(0 0 1)-oriented rock salt zirconium(III) nitride surface, film thickness 6.8 Å | LDA | density of states within about 0.2 eV of the Fermi energy: 0.300 states/eV per atom
(1 1 0)-oriented L10 AuCu surface (P4/mmm, no. 123), film thickness 10.0 Å | RPBE (remark: doubtful) | density of states within about 0.2 eV of the Fermi energy: 0.300 states/eV per atom
face-centered cubic metallic silver | r²SCAN | density of states within about 0.2 eV of the Fermi energy: 0.258 states/eV per atom | average Fermi velocity: 14.70 10⁵ m/s
zirconium monosilicide (ZrSi), thin film exposing the (010) face, thickness ≈ 8 Å | GGA-PBE | density of states within about 0.2 eV of the Fermi energy: 0.477 states/eV per atom
Fe2S3 (R-3c) | LDA (remark: doubtful) | density of states within about 0.2 eV of the Fermi energy: 0.399 states/eV per atom
PdNi (R-3m, no. 166) | PW91 | density of states within about 0.2 eV of the Fermi energy: 1.537 states/eV per atom | average Fermi velocity: 2.948 10⁵ m/s | spin polarization P close to the Fermi level: -78.86 % | largest local spin magnetic moment μ_spin: 0.822 μ_B
tungsten diphosphide (WP2) (Cmc21, no. 36), (1 0 0) face, film thickness 9.5 Å | GGA-PBEsol | density of states within about 0.2 eV of the Fermi energy: 0.596 states/eV per atom
C49 TiSi2 (Cmcm) | r²SCAN | density of states within about 0.2 eV of the Fermi energy: 0.236 states/eV per atom
TaSi2 (I4/mmm), (101) surface, 9.1 Å film | r²SCAN | density of states within about 0.2 eV of the Fermi energy: 0.480 states/eV per atom
(1 0 0)-oriented CuBiOTe surface (P4/nmm, no. 129), film thickness 10.0 Å | GGA-PBEsol (remark: doubtful) | density of states within about 0.2 eV of the Fermi energy: 0.092 states/eV per atom
Fe (Fm-3m), (110) surface, 8.4 Å film | revPBE (remark: doubtful) | density of states within about 0.2 eV of the Fermi energy: 1.953 states/eV per atom
ReWS4 (Pm) | PBE+D3(BJ) | density of states within about 0.2 eV of the Fermi energy: 0.450 states/eV per atom
alpha-zirconium | GGA-PBE | density of states within about 0.2 eV of the Fermi energy: 1.000 states/eV per atom | average Fermi velocity: 2.957 10⁵ m/s
mackinawite (iron monosulfide) (P4/nmm, no. 129) | PBE+rVV10L | density of states within about 0.2 eV of the Fermi energy: 0.535 states/eV per atom | average Fermi velocity: 3.044 10⁵ m/s
(11-20)-oriented Li5Mg surface (P-6m2, no. 187), film thickness 4.6 Å | GGA-PBEsol | density of states within about 0.2 eV of the Fermi energy: 0.671 states/eV per atom
(1 1 0)-oriented VNbO4 surface (I41md, no. 109), film thickness 7.0 Å | GGA-PBEsol | density of states within about 0.2 eV of the Fermi energy: 0.502 states/eV per atom | spin polarization P close to the Fermi level: 85.87 % | largest local spin magnetic moment μ_spin: 1.001 μ_B